Calculated properties

We ran GGA-PBE on a neutral selenium-site vacancy (site 4 of 8) in monoclinic HfZrTi₂Se₈ in Pm (24-atom supercell) and found that its mean outward shift of the defect site's first shell of neighbours is 0.298 Å and its largest shift of a host atom is 0.532 Å.